Simulation summary

DFT-LDA gives ordered Al0.5In0.5Sb (P-4m2) (uniaxially strained by -0.75% along [001]) a lowest optical phonon at the zone centre (negative if imaginary) of 47.75 cm⁻¹.